DFT results

HSE predicts that a V_N–H complex near the Al2SiO5/GaN(0001) interface (0.8 Å into the GaN from interface 2, the N face, (000-1), of GaN against Al2SiO5) (remark: one site in one model; includes a wider rearrangement of the stack; the passivant doesn't stay bonded at the defect; its depth differs with its charge; not checked against measurements) has a hydrogen binding energy relative to the interstitial 5.1 Å inside GaN, with the Fermi level at the valence band maximum of GaN (positive if bound) of 1.22 eV and a binding energy (bound if positive) versus interstitial H at a depth of 5.1 Å in GaN, Fermi energy at mid-gap of GaN of 1.54 eV.